First-principles data

Formula & Symmetry & System & Theory & Remark & Result \\
\hline
Sc$_2$ZrN$_2$ (scandium zirconium nitride) & R$\bar{3}$m & (11$\bar{2}$0) surface plane, 11.2 Å film & BEEF-vdW & doubtful: it includes the strain energy of another functional's geometry & surface energy 2.0 J/m2 \\
Ag$_2$Ba$_2$F$_2$SeTe & P4mm & - & r²SCAN & - & volume 24 Å³/atom \\